First-principles data

Compound; Symmetry; System; Theory; Remark; Result
Cd3Cl3Sb; Pm; -; PET-OMat-S (machine-learned potential); -; softest optical mode frequency at q = 0 (negative if unstable) 24.86 cm-1
Ge3N8Si3; R3; +1.5% biaxial strain in the (0001) plane; GGA-PBEsol; -; "softest optical mode frequency at q = 0 (negative if unstable) 173.0 cm-1; ⟨ε∞⟩ 5.268; n∞ (orientational average) 2.295; birefringence (ne − no) -0.015"
CaF2-type NiSi2; -; -; GGA-PBEsol; -; softest optical mode frequency at q = 0 (negative if unstable) 310.6 cm-1
Au2PbSb; P4/mmm; -; optB88-vdW; -; softest optical mode frequency at q = 0 (negative if unstable) 21.41 cm-1
oxammite (C2H10N2O5); -; at 8 GPa; r2SCAN+D3(BJ); -; softest optical mode frequency at q = 0 (negative if unstable) 66.38 cm-1
α-cristobalite GeO2; -; -; BEEF-vdW; -; softest optical mode frequency at q = 0 (negative if unstable) 65.74 cm-1
KIBr2; R-3m; -; PET-OMat-S (machine-learned potential); -; softest optical mode frequency at q = 0 (negative if unstable) 43.86 cm-1
CaOsCoC2; I-4m2; -; PET-OMat-S (machine-learned potential); -; softest optical mode frequency at q = 0 (negative if unstable) 87.21 cm-1
AlBi2MnO6; R3; -; MACE-MPA-0 (machine-learned potential); -; softest optical mode frequency at q = 0 (negative if unstable) -235.4 cm-1
C2Hf2NW; Imm2; -; PET-MAD-S 1.6 (machine-learned potential); -; softest optical mode frequency at q = 0 (negative if unstable) 100.6 cm-1
ScInO3; R-3; -; MACE-MPA-0 (machine-learned potential); -; softest optical mode frequency at q = 0 (negative if unstable) 116.2 cm-1
Cu8W; I4/mmm; -; GGA-PBEsol; -; softest optical mode frequency at q = 0 (negative if unstable) -62.83 cm-1
Sc2N3; P-3m1; on the lattice of U2N3; GGA-PBEsol; -; softest optical mode frequency at q = 0 (negative if unstable) -187.2 cm-1
F7KMn2; Cmmm; -; GGA-PBEsol; -; softest optical mode frequency at q = 0 (negative if unstable) -97.27 cm-1
AlIr3Pd3Pt; C2/c; -; GGA-PBEsol; -; softest optical mode frequency at q = 0 (negative if unstable) 68.18 cm-1
LiSr2CuO4; P4/mmm; -; N12; -; softest optical mode frequency at q = 0 (negative if unstable) 111.5 cm-1
CuNa2S4Sb; Amm2; -; MACE-MPA-0 (machine-learned potential); doubtful: it relaxed to a cell whose proportions differ from the given one's by over 8%; softest optical mode frequency at q = 0 (negative if unstable) 39.87 cm-1
NiRu2Si2Sn; P4/mmm; -; SevenNet-l3i5 (machine-learned potential); doubtful: it relaxed to a cell whose proportions differ from the given one's by over 8%; softest optical mode frequency at q = 0 (negative if unstable) -51.77 cm-1
Al2TeSe; P-6m2; -; PET-OMat-S+D3(BJ) (machine-learned potential); -; softest optical mode frequency at q = 0 (negative if unstable) 20.11 cm-1
Cu5NiSn2; R3m; -; PET-OMat-S (machine-learned potential); -; softest optical mode frequency at q = 0 (negative if unstable) 40.92 cm-1
In2MgS3; P-3m1; -; PET-OMat-S (machine-learned potential); -; softest optical mode frequency at q = 0 (negative if unstable) -164.4 cm-1
Cr3Fe; Pm-3n; -; HSE; doubtful; softest optical mode frequency at q = 0 (negative if unstable) -76.56 cm-1
FHLa2Te2; P-6m2; -; BLYP; -; softest optical mode frequency at q = 0 (negative if unstable) 70.92 cm-1
Cl8K2Mg2Pd; C2/m; -; GGA-PBEsol; -; softest optical mode frequency at q = 0 (negative if unstable) -94.35 cm-1